diamond-cubic germanium, Bi–vacancy pair (E center), at the measured lattice, charge 0, spin 1/2, about Cs symmetry, nucleus: Ge with 3 Ge at 2.47 to 2.50 Å, with the most spin, mean of 2 alike; PBEsol on HSE06 geometries (remark: probably depends on the cell's size; sensitive to the k-mesh; rough, as it's sensitive to the k-mesh; the isotropic part lacks core polarization); isotropic component of the germanium-73 hyperfine tensor -69.6 MHz; anisotropic ⁷³Ge hyperfine coupling constant b (A∥ = a + 2b) -5.16 MHz
rutile germanium dioxide, substitutional Hg on the Ge site, charge -1, spin 1/2, about D2h symmetry, nucleus: Ge with 6 O at 1.86 to 1.91 Å, 5.77 Å from the atom with the most spin, mean of 2 alike; r²SCAN on HSE06 geometries (remark: the isotropic part lacks core polarization); isotropic component of the germanium-73 hyperfine tensor 0.67 MHz; anisotropic ⁷³Ge hyperfine coupling constant b (A∥ = a + 2b) -0.03 MHz